Simulation summary

| compound | symmetry | case | theory | remark | result |
|---|---|---|---|---|---|
| bare 4H-polytype SiC(11-20) | - | reacted acetic acid (split into C2H3O2 (on C and Si) and H (on C)), adsorption density 0.93 nm⁻² | r2SCAN on r2SCAN+rVV10 geometries | other products may be lower | change in the vacuum energy level from the adsorbate-free to the adsorbate-covered surface -0.21 eV |
| SiHI2 adsorbed on Si-terminated Mo3Si(110) precovered with 11.8 Si per nm² | - | 1.35 nm² cell | rev-vdW-DF2 | this method missed its lab check on clean surfaces | formation energy referenced to gas-phase HI, SiH4 and H2 -2.46 eV |
| reaction Ru(hfac)2(CO)2(g) + 17 H2(g) → Ru(s) + 6 CO(g) + 6 CH4(g) + 12 HF(g) | - | hfac: hexafluoroacetylacetonate | rev-vdW-DF2 | this method missed its lab check, putting depositions too far uphill | E_elec(products) − E_elec(reactants) -6.58 eV; reaction free energy ΔG(T = 200 °C, pi = 1 bar for each gas) -11.03 eV; reaction free energy ΔG(T = 300 °C, pi = 1 bar for each gas) -12.34 eV; reaction free energy ΔG(T = 400 °C, pi = 1 bar for each gas) -13.59 eV |
| 2H-WSe2 | P63/mmc | Cl on Se's site next to O on Se's site, 2H polytype, at the measured lattice, charge +1, C3v symmetry, local vibrational mode: the 2nd highest of 4, 2-fold degenerate | DFT-HSE06 | - | wave number within the harmonic approximation 514 1/cm |
| bare W(110) | - | ordered monolayer of the phosphonic acid C18H39O3P (R-PO(OH)2 → RPO3H* + ½ H2, R = octadecyl), 4.72 molecules per nm², 1 per cell | rev-vdW-DF2 | this kind of calculation missed its lab check; such changes were mostly too negative | WF shift vs. uncoated substrate -3.16 eV |
| the reaction Al(iPr-amd)(C2H5)2* → Al(iPr-amd)(C2H5)* + C2H5* on Al-terminated NiAl(100) | - | iPr-amd: N,N'-diisopropylacetamidinate | harmonic transition-state theory on rev-vdW-DF2 | this method missed its lab check on barriers | log10 kb (s⁻¹ per site, unit coverages) at 300 °C 0.2; reactive sticking coefficient at 300 °C (log10) 0.0 |
| the reaction CHOH* → HCO* + H* on Al-terminated Ni2Al3(10-11) | - | - | RPBE//rev-vdW-DF2 | - | Ea from the adsorbed reactant 0.81 eV |
| Ti2CN | I4_1/amd | V_Ti–Cl complex, Cl next to 5 Ti and 4 C and 5 N, host C displaced off the lattice sites, including the vacancy's formation, Cl taken from Cl2 gas, removed Ti referred to the pure element | RPBE on rescaled r2SCAN geometries | not checked against measurements | solution energy without ZPE correction 6.25 eV; heat of solution with the ZPE correction calculated in r2SCAN 6.30 eV |
| wet-etch step in which HF in water breaks the Si-Ge bond of the SiGe cluster model Si(OH)3-Ge(SiH3)3 | - | associative pathway, 3 additional explicit waters, etchant concentration 1 mol/L | ωB97M-V/SMD//B3LYP-D4 | this method missed its lab check | Gibbs energy change ΔG for forming the prereaction complex from the separated reactants at 25 °C 20.0 kJ mol⁻¹; ΔG‡(TS1) vs. separated reactants (Si–F formation, 25 °C) 54.1 kJ mol⁻¹; relative Gibbs energy of intermediate 1 (adduct, 25 °C, separated reactants = 0) 39.8 kJ mol⁻¹; ΔG of TS2 vs. separated reactants (Si–Ge cleavage, 25 °C) 43.6 kJ mol⁻¹; G_rel of intermediate 2 after bond scission and attachment of a new group to the center (25 °C, reference: separated reactants) 15.3 kJ mol⁻¹; ΔG‡ for H transfer via TS3 measured from the separated reactants at 25 °C 16.7 kJ mol⁻¹ |
| 0.25 ML O(fcc)/Ir(111)-(2×2) | - | surface O atom (bonded to 2 Ir, and to Ti of the adsorbate; 0.3 Å above the adsorbate-free surface's top heavy atom) beside reacted TiBr4 (split into Br3Ti (on Ir and O) and Br (on Ir)), adsorption density 0.98 nm⁻² | r2SCAN on r2SCAN+rVV10 geometries | other products may be lower | Bader atomic charge q(O) in the electronic ground state -0.95 e; q_Bader(O) with the core hole (hole charge included) -0.71 e |
| exit-channel complex of the gas-phase protolysis PtF6 + CH3C(O)OH ⟶ Pt(CH3C(O)O)F5 + HF | - | in the S = 1 spin state | ωB97X-D3(BJ) | - | platinum–fluorine distance for the bond that the reaction cleaves 3.73 Å; Pt-F Mayer bond order (bond broken by the reaction) 0.02; hydrogen–oxygen distance for the bond that the reaction cleaves 2.77 Å; H-O Mayer bond order (bond broken by the reaction) 0.00; d(Pt–O) for the bond formed by the reaction 2.03 Å; Mayer bond order (MBO) of the Pt–O bond created during the reaction 0.53 |
| a Si dangling bond (backed by two O and one Si) near the interface of SiO2 on Si(111) | - | 1.4 Å into the amorphous SiO2 from interface 1, total charge -1, reaction: Si-H + H in a bond of the channel → bare Si + H2 | DFT-HSE06 | one path at one site in one model; the bonds that change differ from those named; a lower spin state wasn't relaxed; this method missed its lab check | activation barrier in the forward direction 1.73 eV; ETS − EFS 0.33 eV; EFS − EIS 1.39 eV |
| fourth transition state in the aqueous cleavage of the Si-Ge bond of Si(OH)3-GeH3 (a cluster model of SiGe) by water (helped by NH3) | - | 3 further explicit waters, etchant at 1 mol/L, associative path; at this point: H transfer | B3LYP-D4/C-PCM | - | r(Si–Ge_leaving) 4.138 Å; imaginary frequency magnitude 1218 1/cm |
| ZnO | - | Cu_Zn–Li_Zn, charge 0, spin 1, about Cs symmetry, nucleus: Zn with 4 O at 1.95 to 2.04 Å, 3.23 Å from the atom with the most spin, mean of 2 alike | DD-PBE0 on HSE06 geometries | the isotropic part lacks core polarization | a_iso(⁶⁷Zn) -3.45 MHz; b(⁶⁷Zn) (hyperfine convention A∥ = a + 2b) -0.50 MHz |
| rutile-structured TiO2 with La-for-Ti and Cl-for-O substitutions (1 and 1, respectively, per 16-f.u. supercell) | - | lowest-energy configuration in the search, zero-stress geometry, symmetry P1, a ≤ b along the parent rutile axes | DFT (LDA) | not checked against measurements; the rutile cell can't hold a distortion that may lower it; functionals disagree on whether it's polar; the cell is polar, so this may be a frozen ferroelectric's response; undoped rutile TiO2 comes out much too soft; includes local shifts around the defects | formal-charge ionic polarization 24.9 μC/cm2 |
| unsupported (101) nanosheet comprising 6 cationic layers of t-Hf0.5Zr0.5O2 (P42/nmc) | - | Miller indices for a 3.6 × 3.6 × 5.2 Å cell, alternating Hf and Zr planes, unpassivated, 2 Dy_Hf + 1 V_O per 45 Å² cell, dopants in the subsurface cation layer | r2SCAN+rVV10 | not checked against measurements; the k-mesh can miss a band edge; 4f levels left out | ionisation energy I for the face near the dopant sites 6.03 eV; E_vac − E_VBM at the far surface 7.14 eV; surface electron affinity on the side of the slab closer to the dopants 1.99 eV; electron affinity (EA) at the face farther from the dopants 3.10 eV; theoretical VBM–CBM gap (counting any surface states) 4.04 eV |